| Crystal | Space group | System | Method | Remark | Result |
|---|---|---|---|---|---|
| MnAl6 | Cmcm | - | BEEF-vdW | - | average DOS within approximately ±0.4 eV of the Fermi level 0.344 states/eV per atom |
| AgPd11Cu4B2 | Pm | dopants far apart | mBEEF | doubtful: the cells may differ in a second way, such as a distortion that only some of them made, so their differences needn't come from the stated change | average DOS within approximately ±0.4 eV of the Fermi level 0.429 states/eV per atom |
| HfPt9Zn2 | P4/mmm | Au substituting for Pt (site 3 of 4), 1 in 18 | hybrid DFT (HSE06) | - | average DOS within approximately ±0.4 eV of the Fermi level 0.500 states/eV per atom |
| CaMg5Y4 | P4/mmm | neutral antisite Y on the Mg sublattice (site 2 of 3), 40-atom host supercell | DFT-PBEsol | - | average DOS within approximately ±0.4 eV of the Fermi level 1.058 states/eV per atom |
| Sn3CuAg2 | R-3c | - | HSEsol | - | average DOS within approximately ±0.4 eV of the Fermi level 0.307 states/eV per atom; alloy formation enthalpy from the P63/mmc parent compounds SnCu and SnAg 24.27 meV atom⁻¹ |
| CaAuBi | Cmc2_1 | - | r2SCAN+D3(BJ)-ATM | doubtful: the average over energy may be far from the value at the Fermi level itself, and can even change the other way | average DOS within approximately ±0.4 eV of the Fermi level 0.177 states/eV per atom |
| Rh3IrGe4 | Pm | neutral C interstitial, 32-atom cell | DFT-PBEsol | - | average DOS within approximately ±0.4 eV of the Fermi level 0.291 states/eV per atom |
| Ti2Ag | I4/mmm | Cd substituting for Ti, 5.56% Cd | rMS-RPBEl | - | average DOS within approximately ±0.4 eV of the Fermi level 0.728 states/eV per atom |
| ordered Mg0.5Zn0.5Ga3 | P4/mmm | neutral H at an interstitial site, 32-atom host supercell | hybrid DFT (HSE06) | - | average DOS within approximately ±0.4 eV of the Fermi level 0.306 states/eV per atom |
| Mg6CoSn2 | P-62m | neutral Sn interstitial, 27-atom cell | optB86b-vdW | - | average DOS within approximately ±0.4 eV of the Fermi level 0.402 states/eV per atom; spin polarization near the Fermi level -4.02 %; M_tot per cell 0.548 μ_B; maximum site-projected spin moment 0.361 μ_B |
| VNi3 | P6_3/mmc | - | DFT (r2SCAN) | - | average DOS within approximately ±0.4 eV of the Fermi level 0.840 states/eV per atom; G_VRH 104.0 GPa; Hill-averaged Young's modulus 272.5 GPa; C11 416.6 GPa; C12 169.9 GPa; C13 137.7 GPa |
| Co7Ni2Cu | P3m1 | - | DFT (LDA) | - | average DOS within approximately ±0.4 eV of the Fermi level 1.101 states/eV per atom; spin polarization near the Fermi level -35.51 %; maximum site-projected spin moment 1.495 μ_B |
| CrCo3 | P6_3/mmc | neutral Co vacancy, 24-atom host supercell | DFT (r2SCAN) | doubtful | average DOS within approximately ±0.4 eV of the Fermi level 1.130 states/eV per atom; spin polarization near the Fermi level -18.14 %; M_tot per cell 29.59 μ_B; maximum site-projected spin moment 2.961 μ_B |
| NbPtSi | Pnma | Ag substituting for Pt, 1 in 8 | hybrid DFT (HSE06) | - | average DOS within approximately ±0.4 eV of the Fermi level 0.393 states/eV per atom |
| V2Fe3Si | P6_3/mmc | Nb atom occupying a vanadium lattice site, 1 in every 12 substituted | DFT-PBEsol | - | average DOS within approximately ±0.4 eV of the Fermi level 1.155 states/eV per atom; spin polarization near the Fermi level -0.26 %; M_tot per cell 26.91 μ_B; maximum site-projected spin moment 1.417 μ_B |
| Y2Au2Si3 | P21/m | neutral Si vacancy (3-fold site), 28-atom cell | vdW-DF2 | - | average DOS within approximately ±0.4 eV of the Fermi level 0.330 states/eV per atom |